DFT results

dissociative electron attachment to gas-phase IrH2Cl2 yielding Cl⁻ and IrH2Cl by CCSD(T)//ωB97X-D3(BJ) (remark: not checked against measurements) → thermochemical threshold at 0 K -0.18 eV
e + WF4(NH2) → NH2 + WF4+ + 2e (dissociative ionization, gas phase) by ωB97M-V//ωB97X-D3(BJ) (remark: not checked against measurements) → thermochemical threshold at 0 K 12.62 eV
gas-phase dissociative ionization e⁻ + Fe(CO)3(SMe2) → Fe(CO)3⁺ + Me2S + 2 e⁻ by PBE0-D3(BJ)//ωB97X-D3(BJ) (remark: not checked against measurements; a ground state's spin is unsure) → thermochemical threshold at 0 K 8.33 eV
the gas-phase dissociative electron attachment e⁻ + SnFCl → SnCl + F⁻ by r2SCAN-D4//ωB97X-D3(BJ) (remark: not checked against measurements) → thermochemical threshold at 0 K 1.83 eV
reaction RhClBr(g) + e⁻ → RhBr⁺(g) + Cl⁻(g) + e⁻ by ωB97M-V//ωB97X-D3(BJ) (remark: not checked against measurements) → thermochemical threshold at 0 K 8.17 eV
the gas-phase ion-pair formation e⁻ + GeH2Me → GeHMe⁺ + H⁻ + e⁻ by PBE0-D3(BJ)//ωB97X-D3(BJ) (remark: not checked against measurements) → thermochemical threshold at 0 K 10.08 eV
gas-phase dissociative electron attachment e⁻ + GeMe3Et → GeMe2Et + CH3⁻ by B2GP-PLYP-D3(BJ)//ωB97X-D3(BJ) (remark: not checked against measurements) → thermochemical threshold at 0 K 3.44 eV
reaction ReBr5(g) + e⁻ → ReBr4⁺(g) + Br⁻(g) + e⁻ by r2SCAN-D4//ωB97X-D3(BJ) (remark: not checked against measurements) → thermochemical threshold at 0 K 6.49 eV
the gas-phase dissociative ionization e⁻ + MoCpF → MoCp + F⁺ + 2 e⁻ by B2GP-PLYP-D3(BJ)//ωB97X-D3(BJ) (remark: not checked against measurements) → thermochemical threshold at 0 K 24.00 eV
gas-phase dissociative electron attachment e⁻ + Hf(EtCp)(NMe2)3 → Hf(EtCp)(NMe2)2⁻ + NMe2 by ωB97M-V//ωB97X-D3(BJ) (remark: not checked against measurements) → thermochemical threshold at 0 K 3.88 eV
reaction VOBr(g) + e⁻ → VO⁺(g) + Br⁻(g) + e⁻ by B2GP-PLYP-D3(BJ)//ωB97X-D3(BJ) (remark: not checked against measurements) → thermochemical threshold at 0 K 7.84 eV
gas-phase dissociative ionization e⁻ + RuMeF → RuF⁺ + CH3 + 2 e⁻ by B2GP-PLYP-D3(BJ)//ωB97X-D3(BJ) (remark: not checked against measurements) → thermochemical threshold at 0 K 10.68 eV
the gas-phase dissociative ionization e⁻ + GeCl2(NCMe) → GeCl2 + MeCN⁺ + 2 e⁻, NCMe: acetonitrile by CCSD(T)//ωB97X-D3(BJ) (remark: not checked against measurements) → thermochemical threshold at 0 K 12.59 eV
the gas-phase dissociative ionization e⁻ + MoO2(NEtMe) → MoO(NEtMe) + O⁺ + 2 e⁻ by ωB97M-V//ωB97X-D3(BJ) (remark: not checked against measurements) → thermochemical threshold at 0 K 20.27 eV
e + GeH(CF3) → CF3 + GeH+ + 2e (dissociative ionization, gas phase) by CCSD(T)//ωB97X-D3(BJ) (remark: not checked against measurements) → thermochemical threshold at 0 K 10.48 eV
gas-phase electron–Ta(SiH3)Cl4 collision process yielding the Ta(SiH3)Cl3⁺ fragment ion, a neutral Cl atom and 2 free electrons by r2SCAN-D4//ωB97X-D3(BJ) (remark: not checked against measurements) → thermochemical threshold at 0 K 11.03 eV
dissociative electron attachment to gas-phase AsOF3 yielding F⁻ and AsOF2 by B2GP-PLYP-D3(BJ)//ωB97X-D3(BJ) (remark: not checked against measurements) → thermochemical threshold at 0 K 1.13 eV
OH⁻ formation via the gas-phase ion-pair process Zr(OH) + e → OH⁻ + Zr⁺ + e by B2GP-PLYP-D3(BJ)//ωB97X-D3(BJ) (remark: not checked against measurements; spin-contaminated; an atom's spin-orbit lowering may be too small) → thermochemical threshold at 0 K 9.95 eV
the gas-phase dissociative electron attachment e⁻ + GaH3(NHMe2) → GaH3⁻ + HNMe2 by r2SCAN-D4//ωB97X-D3(BJ) (remark: not checked against measurements) → thermochemical threshold at 0 K 0.65 eV
gas-phase electron–SF4Cl collision process yielding the SF4⁺ fragment ion, a neutral Cl atom and 2 free electrons by r2SCAN-D4//ωB97X-D3(BJ) (remark: not checked against measurements) → thermochemical threshold at 0 K 12.03 eV
gas-phase dissociative ionization e⁻ + SiMe2(OMe) → SiMe2 + OCH3⁺ (rearranged) + 2 e⁻ by ωB97M-V//ωB97X-D3(BJ) (remark: not checked against measurements) → thermochemical threshold at 0 K 10.76 eV
gas-phase dissociative ionization e⁻ + CMe → C + CH3⁺ + 2 e⁻ by PBE0-D3(BJ)//ωB97X-D3(BJ) (remark: not checked against measurements) → thermochemical threshold at 0 K 13.83 eV
the gas-phase dissociative electron attachment e⁻ + SnF3(NH2) → SnF3 + NH2⁻ by CCSD(T)//ωB97X-D3(BJ) (remark: not checked against measurements) → thermochemical threshold at 0 K 2.50 eV
gas-phase ion-pair formation e⁻ + InMe2(OMe) → InMe2⁺ + OCH3⁻ + e⁻ by PBE0-D3(BJ)//ωB97X-D3(BJ) (remark: not checked against measurements) → thermochemical threshold at 0 K 7.60 eV